Within r2SCAN-L, Al3Mo2Cu [P4/mmm] is found to have a DOS within ~0.2 eV of EF of 0.542 states/eV per atom.